DFT results

| formula | symmetry | system | functional | remark | result |
|---|---|---|---|---|---|
| amorphous HfO2 between TiN(001) electrodes with 5.2 more O per nm² | - | Hf atom (bonded to 6 O at 1.95 to 2.20 Å; bonded to the added O; 3.9 Å into the amorphous HfO2 from the electrode's outer plane) at interstitial O (4.3 Å into the amorphous HfO2 from the electrode's outer plane) in a stack | LAK ΔSCF on r²SCAN geometries | atoms' shifts narrowly missed their lab check; one small model of the interface; the stack has a lower, rebuilt form; includes a wider rearrangement of the stack; atoms move off their sites; the frozen core made Hf's shifts 21% too large in test molecules | Hf 4f BE shift vs. the same atom without the defect -0.19 eV |
| Ca4In2N | I41/amd | r2SCAN structure | DFT-PBEsol | - | vF (Fermi-surface average) 4.42 ×10⁵ m/s |
| amorphous mixed oxide of indium, gallium and zinc in the atomic proportions 3:1:2 | - | In atom (bonded to 5 O; to 4 O without the defect; 3.39 Å from the defect) at an O vacancy (charge +2; the missing O was bonded to 1 In, 1 Ga and 2 Zn; nearest metals Zn at 2.6 Å, Zn at 2.9 Å, Ga at 3.1 Å, In at 3.1 Å and In at 3.4 Å) | DFT (r2SCAN) | not checked against measurements; a learned potential made the glass; includes a lasting rearrangement of the glass; without the cell's charged background, about 0.2 eV higher per unit of positive charge; with the core hole its sign may differ | initial-state In 1s core-level shift (CLS) from the mean In binding energy in the defect-free film 0.11 eV; In 1s binding energy shift in the initial-state approximation, relative to the same atom without the defect 0.03 eV |
| clean Mo(110) | - | ordered monolayer of the thiol C18H38S (R-SH → RS* + ½ H2, R = octadecyl), surface density 4.09 molecules per nm², 2 in each cell | BEEF-vdW on rev-vdW-DF2 geometries | not checked against measurements | energy change per molecule on reaction of the gas with the uncoated surface (negative if energy is released) -3.39 eV; surface work function prior to functionalisation 4.80 eV |
| 4H-SiC with SiO2 films on its polar faces (model 3) | - | C atom (bonded to 1 H at 1.10 Å and 3 Si at 1.86 to 1.87 Å; 0.8 Å into the 4H-SiC from the interface at the C face (000-1) of 4H-SiC) in a stack | r²SCAN ΔSCF on HSE06 geometries | atoms' shifts narrowly missed their lab check; one small model of the interface | core-level shift (CLS) of C 1s from its mean binding energy at interior sites of the 4H-SiC 0.30 eV |
| dissociative electron attachment to gas-phase Si2H4 yielding SiH2⁻ + SiH2 | - | parent molecule: disilene | ωB97M-V//ωB97X-D3(BJ) | not checked against measurements | minimum energy thermochemically required for the reaction at 0 K 1.36 eV |
| Si0.5Ge0.5(100)-(2×1), with one H on each dimer atom | - | reaction Si-H* + Hf(NMe2)4 → Si-Hf(NMe2)3* + HNMe2 (Hf(NMe2)4 = tetrakis(dimethylamido)hafnium), 1.22 nm² cell, gas at 10 Pa | transition-state theory on ωB97M-V//r²SCAN+rVV10 | r2SCAN+rVV10 missed its lab check on sticking probabilities; a lower path may exist; one random arrangement of the alloy; with estimated vibrations | log10(k/s⁻¹) from the adsorbed state at 250 °C 4.7 |
| gas-phase ligand exchange Pt(MeCp)(CH3)3 + AlH3 → PtH(MeCp)(CH3)2 + AlH2(CH3) | - | - | PBE0-D3(BJ)//ωB97X-D3(BJ) | not checked against measurements | ΔHTS (298 K, singlet, step 1 of 2, vs. separated reactants) 21.3 kJ/mol |
| Rh | Fm-3m | interstitial O at the intrinsic stacking fault on (111) | DFT (r2SCAN) | - | Bader charge of O at the lowest-energy site in the fault -0.87 e; dNN(O), lowest-energy fault site 1.916 Å; net atomic charge of O from Bader analysis, far from the fault -0.87 e; O nearest-neighbour distance far from the fault plane 1.911 Å; relaxation volume Ω_rel in the bulk-like region distant from the fault 11.9 Å^3 |
| Ge-H cleavage in Ge(GeH3)(OH)2-H by F⁻ (Ge cluster model, aqueous) | - | explicit solvation by 3 further H2O, 1 mol dm⁻³ etchant, by an associative mechanism | B3LYP-D4/C-PCM | this method missed its lab check; ωB97M-V's barriers for Ge and SiGe are far above those from measured etch rates | Gibbs free energy rise ΔG (25 °C, between the two barrier-defining points of ωB97M-V) 148.3 kJ/mol |
| polar Pca2₁ HfO2 with cation-site fractions of 3.12% Gd and 3.12% Nb | - | at zero stress, one Hf30GdNbO64 SQS realization, spatially uniform switching, roles of polar and spacer layers exchanged | DFT-PBEsol | not checked against measurements; another path to the same state is lower | energy barrier for polarization reversal 83.2 meV per formula unit |
| gas-phase ligand exchange WH2Cp2 + Al(CH3)3 → WH(CH3)Cp2 + AlH(CH3)2 | - | - | ωB97M-V//ωB97X-D3(BJ) | not checked against measurements | enthalpic barrier at 298 K from infinitely separated reactants along the singlet reaction path 150.0 kJ/mol |